Simulation summary

| formula | case | theory | remark | result |
|---|---|---|---|---|
| reaction HfF<sub>4</sub>(g) + 8 SiH<sub>3</sub>Cl(g) → HfSi<sub>2</sub>(s) + 4 SiCl<sub>2</sub>(g) + 2 SiF<sub>2</sub>(g) + 12 H<sub>2</sub>(g) | - | optB88-vdW//rev-vdW-DF2 | this method missed its lab check, putting depositions too far uphill | electronic reaction energy 7.80 eV; reaction free energy with each gas at 1 bar (200 °C) 2.00 eV; reaction free energy with each gas at 1 bar (300 °C) 0.93 eV; reaction free energy with each gas at 1 bar (400 °C) -0.16 eV |
| unmodified palladium (111) | ordered monolayer of the thiol C4H10S (R-SH → RS* + ½ H2, R = butyl), 4.36 molecules per square nanometre, with 2 in the computational cell | r²SCAN+rVV10 on rev-vdW-DF2 geometries | this kind of calculation missed its lab check; r2SCAN+rVV10's magnetism here may be an artefact; such changes were mostly too negative | change in work function on coating -1.63 eV |
| attack of HF<sub>2</sub>⁻ on SiF<sub>3</sub>-CH<sub>2</sub>CH<sub>2</sub>SiH<sub>3</sub> (a cluster representing SiC or SiCO) with Si–C cleavage in water | microsolvated by 3 extra waters, 1 mol/L etchant, associative route | LC-ωPBE-D3(BJ)/SMD//B3LYP-D4 | this method missed its lab check | Gibbs energy of the product complex relative to the separated reactants (25 °C) -90.3 kJ/mol |
| hydroxylated monoclinic HfO<sub>2</sub>(-111), 2.3 terminal and 2.3 bridging OH groups per square nanometre, after 4.6 OH-to-chlorine exchanges per square nanometre | one impact of a neutral 25 eV Ar atom, normally incident, aimed 0.71 Å from Cl at height 1.5 Å and 0.86 Å from Hf at depth 0.8 Å, substrate temperature 0 K, depths relative to the highest substrate atom, negative above it | r²SCAN molecular dynamics | one trajectory, not a mean | distance from the projectile to its nearest atom (at 38.7 fs) 2.60 Å; distance from the projectile to its nearest atom (at 50.7 fs) 2.45 Å; distance from the projectile to its nearest atom (at 78.4 fs) 2.51 Å; distance from the projectile to its nearest atom (at 107.6 fs) 2.37 Å; distance from the projectile to its nearest atom (at 151.7 fs) 3.18 Å; distance from the projectile to its nearest atom (at 179.3 fs) 3.47 Å |